Computed values

| crystal | system | functional | remark | e²qQ/h (⁹¹Zr) [MHz] |
|---|---|---|---|---|
| baddeleyite (zirconium oxide) | complex of an O vacancy and a Zr vacancy, charge -3, spin 1/2, on the O site with 3 Zr at a mean 2.09 Å, about C1 symmetry, nucleus: Zr with 7 O at 2.06 to 2.28 Å, 3.39 Å from the atom with the most spin | DD-PBE0 on HSE06 geometries | not checked against measurements | -25.9 |